Computed values

crystal & symmetry & system & functional & remark & result & measured \\
\hline
aqueous cleavage of the In-N bond of [In(OH)3-NH2]⁻ (a cluster model of InN in an alkali) by H2O2 (keeping its O-O bond) & - & 1 M etchant, 3 more waters treated explicitly, bond from the metal to the incoming group forms first & LC-ωPBE-D3(BJ)/SMD//B3LYP-D4 & this method missed its lab check; the change with temperature is unreliable; the metal has fewer neighbors than in many solids, so may react far more easily than its film; the metal may hold too few waters; ωB97M-V's barriers on metals are below measured ones & log10 of the Eyring rate per bond in s⁻¹ (80 °C, 1 mol/L of etchant) 7.5 & - \\
amorphous InGaZnO4 of low density (5.24 g/cm³) & - & In atom (bonded to 5 O at 2.06 to 2.27 Å), defect-free, quenched sample 4 & r²SCAN with semicore states & such values missed their lab check, which had only other elements; a learned potential made the glass & quadrupole coupling C_Q of ¹¹⁵In -245 MHz & - \\
O_i in a-In-Zn-O (In:Zn = 1:5) & - & at a site where it rests at charge 0 as a peroxide ion, with O bonded to In at 2.19 Å, Zn at 2.32 Å, and O bonded to Zn at 1.99 Å, Zn at 2.02 Å, In at 2.34 Å & DFT-HSE06 & a learned potential made the glass; not checked against measurements, and a related check on crystals missed; the RPA puts such levels lower in energy; one site in one model; includes a lasting rearrangement of the glass & transition level below conduction band (0/-2) 1.05 eV & - \\
amorphous Si2N2O with 1.7 NH2, 3.4 OH and 3.4 NH per nm² & - & reaction N-H* + RuO4 → N-RuO3(OH)*, 1.18 nm² cell, gas at 10 Pa & transition-state theory on optB88-vdW//r²SCAN+rVV10 & r2SCAN+rVV10 missed its lab check on sticking probabilities; an electron probably moves on adsorption; its edge-sharing tetrahedra may be unusually reactive; one patch of a glass that a learned potential made; the product can fall back, so it assumes a further step that takes 1 s; the slab has a lower form; with estimated vibrations & log10 of the net rate per site in s⁻¹, ignoring competing reactions (150 °C) -17.3; log10 of the net rate per site in s⁻¹, ignoring competing reactions (250 °C) -16.5; log10 of the net rate per site in s⁻¹, ignoring competing reactions (350 °C) -15.9; log10 of the net rate per site in s⁻¹, ignoring competing reactions (450 °C) -15.5 & - \\
Magnéli phase tetratitanium heptaoxide & - & - & rev-vdW-DF2 & not checked against measurements; open d shells are described poorly without a U & energy of formation -3.16 eV per atom & formation enthalpy -3389.6 kJ/mol (298 K) \\
WO$_{2}$(C$_{2}$H$_{5}$)Cl···Zn(C$_{2}$H$_{5}$)Cl product complex formed by gas-phase ligand exchange between WO$_{2}$Cl$_{2}$ and Zn(C$_{2}$H$_{5}$)$_{2}$ & - & spin singlet & PW6B95-D3(BJ)//ωB97X-D3(BJ) & not checked against measurements & enthalpy at 298 K relative to the separated reactants -113.7 kJ/mol & - \\
F-covered Si(100)-p(2×1) with all dimers doubly occupied (one F per dimer Si) & - & C atom (in C5H13AlO; bonded to H, O and 2 C) of reacted AlMe2(OiPr) (turned into C5H13AlFO (with F from the slab, on Si)), 0.85 nm⁻² coverage & HSE06 ΔSCF on r²SCAN+rVV10 geometries & its lab check passed, but had no case like this; other products may be lower; less sure, as electrons probably drifted into a level that the hole pulls down & core-level C 1s binding energy (from the vacuum level of the adsorbate-free surface, calibrated to one measured line) 292.96 eV & - \\
reaction SiH2SiH2* → 2 SiH2* on Mo/Si-terminated tetragonal MoSi2(110) & - & - & rev-vdW-DF2 & not checked against measurements & reaction energy (each species adsorbed separately) -0.23 eV & - \\
neutral P atom interacting with a neutral Xe atom in vacuum & - & lowest electronic state found, unrestricted calculation & scalar-relativistic r²SCAN & - & expectation value of S² (0.6 Å apart) 3.76; expectation value of S² (0.7 Å apart) 3.76; expectation value of S² (0.8 Å apart) 3.76; expectation value of S² (0.9 Å apart) 3.76; expectation value of S² (1 Å apart) 0.77; expectation value of S² (1.1 Å apart) 0.76 & - \\
Rh3 V1 & No. 221 & structure optimized with r2SCAN & LAK + Boltzmann transport with a constant mean free path & the same calculation in r2SCAN missed its lab check & ordinary weak-field Hall coefficient at 295 K (negative if electron-like) 0.667 ×10⁻¹⁰ m³/C & - \\
atomic Si adsorbed on Co/Si-terminated CoSi(100) & - & - & rev-vdW-DF2 & - & net Bader charge on the adsorbate 0.14 e; work function change on adsorption (one adsorbate per 1.17 nm²) 0.08 eV; highest harmonic wavenumber of the adsorbate 292 cm-1 & - \\
zirconium orthosilicate & No. 141 & substitutional Y on the Zr site & DD-RSH-CAM & - & distance from the Y atom to its nearest neighbour, O (charge +1) 2.14 Å; displacement of the Y atom from the lattice site (charge +1) 0.22 Å; distance from the Y atom to its nearest neighbour, O (charge 0) 2.16 Å; displacement of the Y atom from the lattice site (charge 0) 0.11 Å; distance from the Y atom to its nearest neighbour, O (charge -1) 2.24 Å; displacement of the Y atom from the lattice site (charge -1) 0.00 Å & - \\